HSE06 predicts that CoFCl (space group P21/m) (spins up-down-up-down) has a largest atomic spin magnetic moment of 2.688 Bohr magnetons and a total energy relative to the calculation initialised with parallel magnetic moments of -6.948 meV per Co atom.
HSE06 gives NpNi2 (space group R-3m) (+1.5% uniaxial strain along [0001]) (remark: doubtful: the result may have an error that comes from the set-up or the analysis) a largest atomic spin magnetic moment of 3.446 Bohr magnetons.
r2SCAN gives cubic MnZnGa4O8 (space group #216) (biaxially strained by +2% in the (111) plane, cell otherwise fixed) a largest atomic spin magnetic moment of 4.482 Bohr magnetons, an elastic strain energy of 11.18 meV per atom and an average in-plane stress (tensile positive) of 8.347 GPa.
HSE06 gives K2MnI6 (space group Fm-3m) a largest atomic spin magnetic moment of 4.039 Bohr magnetons.
rVV10 predicts that cubic PuAl3 (biaxially strained by +4.5% in the (001) plane, cell otherwise fixed) (remark: doubtful: the result may have an error that comes from the set-up or the analysis) has a largest atomic spin magnetic moment of 4.971 Bohr magnetons.
B3LYP gives RhSeSO8 (space group Cm) a largest atomic spin magnetic moment of 0.538 Bohr magnetons.
HSE06 predicts that tetragonal CaMnO2 (space group #123) (all spins aligned parallel) has a largest atomic spin magnetic moment of 3.450 Bohr magnetons.
PBEsol predicts that Mn3FeNi4 (space group I4/mmm) has a largest atomic spin magnetic moment of 3.264 Bohr magnetons.
PBEsol predicts that ilmenite NiTiO3 (space group R-3) (+2% uniaxial strain along [0001], other dimensions held) has a largest atomic spin magnetic moment of 1.497 Bohr magnetons, an elastic strain energy of 3.041 meV per atom and a uniaxial stress (tension positive) of 5.301 GPa. Experimentally, unstrained NiTiO3 (R-3) has an ordered moment of 2.3 μB (for Ni, neutron diffraction).
AM05 predicts that orthorhombic MgVO3 (space group #63) has a largest atomic spin magnetic moment of 0.998 Bohr magnetons.
HSE06 gives monoclinic CuP2MoSe6 (space group #5) a largest atomic spin magnetic moment of 2.423 Bohr magnetons.
PBEsol+SOC gives RaMnTeO6 (space group P312) (at 6 GPa) a largest atomic spin magnetic moment of 2.646 Bohr magnetons and a largest magnitude of the atomic orbital moment μL of 0.025 Bohr magnetons.
r2SCAN predicts that tetragonal HgCoC4N4Se4 (space group #82) has a largest atomic spin magnetic moment of 2.547 Bohr magnetons.
HSE06 gives tetragonal ErPS4 (space group #141) a largest atomic spin magnetic moment of 2.995 Bohr magnetons.
DD-r2SCANH predicts that BeMnO2 (space group I-42d) (on the lattice of BeMgO2) has a largest atomic spin magnetic moment of 4.515 Bohr magnetons.
PBEsol predicts that cubic CoCu3 (space group #221) (moments aligned ↑↑↓↓) has a largest atomic spin magnetic moment of 1.338 Bohr magnetons, a total energy relative to the calculation initialised with parallel magnetic moments of 32.77 meV per Co atom and a density of states N(E) averaged over approximately EF ± 0.4 eV of 1.223 states/eV per atom.